Calculated properties

Compound	Case	Theory	Remark	Result
*BHOC(CF₃)(CHC(CF₃)(O)) dissociation to *hfac + *BH on Ru(0001)	hfac: hexafluoroacetylacetonate	harmonic transition-state theory on r²SCAN+rVV10//rev-vdW-DF2	the same calculation in rev-vdW-DF2 missed its lab check on barriers	log10 of the forward rate constant in s⁻¹ (200 °C) 1.1; log10 of the forward rate constant in s⁻¹ (300 °C) 3.1; log10 of the forward rate constant in s⁻¹ (400 °C) 4.5; log10 of the backward rate constant in s⁻¹ (300 °C, per site at unit coverages) 7.0
reaction MoCp(CO)2(NO)* + O* → MoCp(CO)(NO)* + CO2* on Mo(111)	-	harmonic transition-state theory on optB88-vdW//rev-vdW-DF2	the same calculation in rev-vdW-DF2 missed its lab check on barriers; a much lower path may exist; only an estimate, as no saddle converged	log10 of the forward rate constant in s⁻¹ (200 °C, per site at unit coverages) -17.1; log10 of the forward rate constant in s⁻¹ (300 °C, per site at unit coverages) -11.9; log10 of the forward rate constant in s⁻¹ (400 °C, per site at unit coverages) -8.3; log10 of the backward rate constant in s⁻¹ (300 °C, per site at unit coverages) -9.1
reaction RhCp(CO)2* → Rh(CO)2* + (Cp)* on Rh(211)	-	harmonic transition-state theory on rev-vdW-DF2	this method missed its lab check on barriers; a bond is so stretched that an adsorbate may be little more than its pieces; it probably has a faster way to split; no saddle was found on the path	log10 of the forward rate constant in s⁻¹ (200 °C) 10.7; log10 of the forward rate constant in s⁻¹ (300 °C) 11.4; log10 of the forward rate constant in s⁻¹ (400 °C) 11.9
reaction Ir(CH3C(O)CC(CH3)O)(acac)2* → Ir(acac)2* + CH3C(O)CC(CH3)O* on Ir(111)	acac: acetylacetonate	harmonic transition-state theory on optB88-vdW//rev-vdW-DF2	the same calculation in rev-vdW-DF2 missed its lab check on barriers	log10 of the forward rate constant in s⁻¹ (200 °C) 6.3; log10 of the forward rate constant in s⁻¹ (300 °C) 7.6; log10 of the forward rate constant in s⁻¹ (400 °C) 8.4; log10 of the backward rate constant in s⁻¹ (300 °C, per site at unit coverages) 2.7